Computed values

Mg2ZrS3 in P-3m1 | r2SCAN+rVV10 | contrast of the reflectance between polarisations at 1550 nm 70 points
Mg2DyS3 in P-3m1, trigonal | r2SCAN+rVV10 | contrast of the reflectance between polarisations at 1550 nm 79 points